First-principles data

Q: What does r2SCAN+rVV10 give for a shorted Hf0.5Zr0.5O2 FeCAP (Pca21 phase, (001) orientation) with RuAl(110) on both sides (10 cation planes thick, ordered alloy, CsCl-type RuAl strained to fit the film, abrupt single-domain model, polarization counted from cubic fluorite, at the interface that the polarization points away from) (remark: not checked against measurements)?
A: The areal number density of film Zr to electrode Al contacts is 2.5 per nm², the length of the shortest contact between zirconium in the film and aluminum in the electrode is 2.96 Å, the mean interfacial bond length between film Zr and electrode Al is 2.98 Å, the areal number density of film Hf to electrode Al contacts is 5.0 per nm², the length of the shortest contact between hafnium in the film and aluminum in the electrode is 3.08 Å and the mean interfacial bond length between film Hf and electrode Al is 3.23 Å.